Cu1 Mn7 O8 [P4/mmm] by r2SCAN (remark: not the ground state) -> net spin moment 2.1 μB/atom
La2 Mn4 Sn4 Y1 [Immm] by HSE06 (remark: not the ground state) -> net spin moment 1.5 μB/atom
Co3 Fe1 [Pm-3m], using the TiCo3 cell parameters by v2-sregTM -> net spin moment 1.9 μB/atom
Fe6AlGe [P-6m2], spins ferromagnetic by PBEsol+SOC -> net spin moment 1.6 μB/atom
Gd2B3C2 [Cmmm], -0.75% uniaxial strain along [001] by PBEsol+U -> net spin moment 2.1 μB/atom
K2 Mn1 Se2 [Ibam] by PBEsol (remark: not the ground state) -> net spin moment 1.0 μB/atom
CsGdS2 [R-3m] by PBEsol+SOC -> net spin moment 1.7 μB/atom
Dy1 Pb1 Pt1 [F-43m] by PBEsol+SOC (remark: not the ground state) -> net spin moment 1.6 μB/atom
Ni4 Pt1 [I4/m], under biaxial strain of +2.4% in the (001) plane by BLYP -> net spin moment 0.6 μB/atom
C4H12Br4FeP [F-43m], under biaxial strain of -1% in the (001) plane by PBEsol+SOC -> net spin moment 0.2 μB/atom
Ca2 Mn1 S3 [P-3m1] by r2SCAN+SOC (remark: not the ground state) -> net spin moment 0.8 μB/atom
Ag2 Fe1 Ni1 [P4mm], using the FeNiCu2 cell parameters by PBEsol+SOC -> net spin moment 0.7 μB/atom
Co2 Cu1 Ru2 [I4mm] by r2SCAN -> net spin moment 0.8 μB/atom
Cr1 In4 Mg1 Se8 [R3m] by HSE06 -> net spin moment 0.3 μB/atom
Ag1 Ba1 Co1 Na1 O8 V2 [P3m1] by revTPSS -> net spin moment 0.2 μB/atom
Au5 Ni4 [I4/mmm] by WC -> net spin moment 0.2 μB/atom